formula; case; method; remark; result
monoclinic (P21/c) ZrO2 with La on 12.5% of the cation sites and Nb on 12.5% of the cation sites; stress-free, one quasi-random Zr24La4Nb4O64 cell; DFT (PBEsol); -; "mean static k value at fixed strain 24.3; lowest principal clamped static permittivity ε^S 19.0; middle principal static relative permittivity at fixed strain 25.5; maximum principal static dielectric constant, strain-clamped 28.4"
Zr-alloyed SrTiO3 perovskite with 1 Zr on the Ti sublattice per 4 formula units; (001) film at -3% biaxial strain, space group P4, pseudocubic axes a ≤ b, single domain at 0 K and fixed strain; r²SCAN+rVV10 with PBEsol's Born charges and ε∞; "this method missed its lab check; for one orientation of the dopants; the cell is polar, so this may be a frozen ferroelectric's response; omits the quantum motion that keeps real SrTiO3 non-polar"; "orientationally averaged static dielectric constant 57.3; through-thickness static relative permittivity 40.6; εs along a 65.6; static permittivity εb 65.6; c-axis static κ 40.6"
tetragonal ZrO2:Ce (P42/nmc, Ce at 12.5% of cations); clamped to the polar phase's (111) plane at +2% biaxial strain, in its own lowest orientation, one quasi-random Zr28Ce4O64 cell; r²SCAN+rVV10; "this method missed its lab check; the tetragonal cell is distorted, and is tetragonal only on average"; "mean static k value at fixed strain 65.3; static permittivity normal to the film at fixed strain, with its fourfold axis at about 55° to the film's normal 32.2; lowest principal clamped static permittivity ε^S 20.6; middle principal static relative permittivity at fixed strain 40.3; maximum principal static dielectric constant, strain-clamped 135.0"
tetragonal (P42/nmc) ZrO2 co-doped with 3.12 at.% Sc and 3.12 at.% V (cation basis); stress-free, one quasi-random Zr30ScVO64 cell; r²SCAN+rVV10; this method missed its lab check; "mean static k value at fixed strain 42.4; lowest principal clamped static permittivity ε^S 20.0; middle principal static relative permittivity at fixed strain 52.9; maximum principal static dielectric constant, strain-clamped 54.2"
N-doped rutile TiO2 with 1 N replacing O and 1 interstitial H per 16 formula units; lowest arrangement found, stress-free, space group Cm, the ideal rutile cell's axes a ≤ b, single domain at 0 K and fixed strain; DFT (PBEsol); "the same calculation in r2SCAN+rVV10 missed its lab check; the rutile cell can't hold a distortion that may lower it; the cell is polar, so this may be a frozen ferroelectric's response; undoped rutile TiO2 comes out much too soft"; "orientationally averaged static dielectric constant 307; εs along a 198; static permittivity εb 231; c-axis static κ 492"
polar orthorhombic (Pca21) HfO2 with Al on 6.25% of the cation sites and compensating vacancies on 1.56% of the O sites, with the dopants filling adjacent cation planes in turn, normal to the polar phase's c axis; stress-free, Hf30Al2O63 cell; HSE06 hybrid DFT; -; "mean static k value at fixed strain 21.3; εa at fixed strain (static, long axis) 18.5; b-axis static k value at fixed strain 22.4; static relative permittivity εr along the polar c-axis at constant strain 22.9"
monoclinic (P21/c) ZrO2 with La on 6.25% of the cation sites, compensating vacancies on 1.56% of the O sites and uncompensated vacancies on 3.12% of the O sites; stress-free, one quasi-random Zr30La2O61 cell; DFT (PBEsol); "not checked against measurements; the gap is narrow, which makes responses unsure"; "mean static k value at fixed strain 22.7; average high-frequency dielectric constant ε∞ 6.44; lowest principal clamped static permittivity ε^S 18.5; middle principal static relative permittivity at fixed strain 23.4; maximum principal static dielectric constant, strain-clamped 26.2"
tetragonal (P42/nmc) ZrO2 with Sc on 6.25% of the cation sites and compensating vacancies on 1.56% of the O sites; clamped to the polar phase's (001) plane at -1% biaxial strain, in its own lowest orientation, one quasi-random Zr30Sc2O63 cell; DFT (PBEsol); the same calculation in r2SCAN+rVV10 missed its lab check; "mean static k value at fixed strain 45.1; static κ normal to the film at fixed strain, in-plane fourfold axis 59.1; lowest principal clamped static permittivity ε^S 20.6; middle principal static relative permittivity at fixed strain 53.7; maximum principal static dielectric constant, strain-clamped 60.9"
anatase TiO2; (100) film at +2% biaxial strain, space group Imma, the ideal anatase cell's axes, single domain at 0 K and fixed strain; DFT (PBEsol); the same calculation in r2SCAN+rVV10 missed its lab check; "orientationally averaged static dielectric constant 62.1; through-thickness static relative permittivity 51.8; εs along a 51.8; static permittivity εb 104; c-axis static κ 30.3"
yttrium-doped tetragonal HfO2 (space group P42/nmc) with Y on 6.25% of its cation sites and compensating vacancies on 1.56% of its O sites; clamped to the polar phase's (001) plane at -3% biaxial strain, in its own lowest orientation, one quasi-random Hf30Y2O63 cell; r²SCAN+rVV10; this method missed its lab check; "mean static k value at fixed strain 39.0; out-of-plane static dielectric constant at fixed strain, with the fourfold axis along the film normal 18.7; lowest principal clamped static permittivity ε^S 18.7; middle principal static relative permittivity at fixed strain 47.5; maximum principal static dielectric constant, strain-clamped 50.8"
Pca2₁ Hf0.5Zr0.5O2 with 6.25% Ga on cation sites and 3.12% F on anion sites; stress-free, one quasi-random Hf15Zr15Ga2O62F2 cell; DFT-LDA; -; "mean static k value at fixed strain 23.0; εa at fixed strain (static, long axis) 20.5; b-axis static k value at fixed strain 24.4; static relative permittivity εr along the polar c-axis at constant strain 24.0"
rutile TiO2 with 2 Ti replaced by Nd and 1 oxygen vacancy in a supercell of 12 formula units; lowest arrangement found, stress-free, space group P1, the ideal rutile cell's axes a ≤ b, single domain at 0 K and fixed strain; DFT (PBEsol); "the same calculation in r2SCAN+rVV10 missed its lab check; the rutile cell is partly reconstructed; the rutile cell can't hold a distortion that may lower it; the cell is polar, so this may be a frozen ferroelectric's response; undoped rutile TiO2 comes out much too soft"; "orientationally averaged static dielectric constant 48.7; εs along a 53.6; static permittivity εb 56.4; c-axis static κ 36.0"